{"compound": "Np2Rh2In", "space_group": "P4/mbm", "system": "(100) surface, 11.2 Å film", "method": "PBEsol+D3(BJ)-ATM", "remark": "doubtful: it includes the strain energy of another functional's geometry", "surface energy σ [J/m²]": 2.37}
{"compound": "Mn3Nb6O11", "space_group": "P-3m1", "system": "neutral interstitial Nb (Nb_i), 40 atoms per supercell", "method": "HSE06 hybrid DFT", "remark": "not the ground state; doubtful", "M_tot per cell [μ_B]": 29, "largest single-site spin moment (m_max) [μ_B]": 4.559}
{"compound": "HgAu2SiSTe3", "space_group": "Cm", "method": "r2SCAN meta-GGA", "enthalpy of formation [eV/atom]": -0.13}
{"compound": "CuPd5Mg4", "space_group": "P4/mmm", "method": "r2SCAN meta-GGA", "enthalpy of formation [eV/atom]": -0.62}
{"compound": "SnSbTe3", "space_group": "P-1", "method": "DFT-LDA", "electronic DOS in a window of about ±0.4 eV centered on the Fermi energy [states/eV per atom]": 0.444}
{"compound": "wurtzite-stannite CZGS", "space_group": "Pmn2_1", "method": "HSE06 hybrid DFT", "median optical transition energy [eV]": 6.990}
{"compound": "2H-MoSe2", "space_group": "P63/mmc", "system": "Ge substituting for Mo, 1 in 8", "method": "optB88-vdW", "remark": "doubtful: it includes the strain energy of another functional's geometry", "energy of substitution [eV]": 4.20}
{"compound": "GaCuAu2Sc4", "space_group": "R-3m", "system": "(11-20)-oriented surface, d_slab = 7.0 Å", "method": "PET-OMat-S (machine-learned potential)", "surface energy σ [J/m²]": 1.11}
{"compound": "Na4MgSiGeSe6", "space_group": "P1", "method": "r2SCAN meta-GGA", "electron band mass [m₀]": 0.78}
{"compound": "Ni2CoMo2Si4", "space_group": "P-3m1", "system": "(11-20)-oriented surface, d_slab = 3.8 Å", "method": "HSE06 hybrid DFT", "remark": "doubtful: it includes the strain energy of another functional's geometry", "surface energy σ [J/m²]": 1.77}
{"compound": "CdCu2O4", "space_group": "I4_1/a", "method": "mBJ", "theoretical maximum bandgap in the neighbourhood of the Fermi energy [eV]": 1.337, "theoretical energy gap between occupied and unoccupied states [eV]": 1.337}
{"compound": "SnGe2", "space_group": "Pmm2", "system": "neutral vacancy on the Ge sublattice (VGe) (site 4 of 8), 24 atoms per supercell", "method": "HSE06 hybrid DFT", "electronic DOS in a window of about ±0.4 eV centered on the Fermi energy [states/eV per atom]": 0.197}
{"compound": "LiCl (lithium chloride)", "space_group": "P4_2/mnm", "system": "(100)-oriented surface, d_slab = 13.1 Å", "method": "DFT-LDA", "remark": "doubtful: it includes the strain energy of another functional's geometry", "surface energy σ [J/m²]": 0.22}
{"compound": "Al3CuFe2", "system": "(110)-oriented film, roughly 8 Å in thickness, outermost Cu sites occupied by Ag", "method": "HSE06 hybrid DFT", "theoretical energy gap [eV]": 0.00}
{"compound": "NiMoTiHf", "space_group": "F-43m", "system": "neutral vacancy on the Hf sublattice (VHf), 32-atom cell, chemical potentials of the pure elements", "method": "SOGGA", "remark": "doubtful: it includes the strain energy of another functional's geometry", "defect formation enthalpy ΔHf [eV]": 4.38}
{"compound": "NbGeAs", "space_group": "P4/nmm", "system": "(100) surface, 10.7 Å film", "method": "PBEsol+DMFT", "largest long-lived d-shell local moment in the paramagnetic state [μ_B]": 0.324, "largest instantaneous d-shell magnetic moment [μ_B]": 1.787, "ratio of the quasiparticle effective mass to the band mass": 1.147}